DFT results

InGaZnO4:Re (R3m, 11.1% substitution on the In site, [Re] = 1.4×10²¹ cm⁻³), crystal with Ga and Zn in separate layers, periodic array of neutral dopants, at the undoped r2SCAN lattice, site symmetry m / DFT (r2SCAN) (remark: not checked against measurements; the cell's shape limits the site symmetry) / mean nearest-neighbour distance of rhenium: 2.060 Å / shortest nearest-neighbour bond length at the rhenium atom: 2.055 Å / maximum nearest-neighbor (NN) distance d_max of Re: 2.066 Å / Re off-center displacement: 0.00 Å / mean undoped-host bond length at the substitution site: 2.188 Å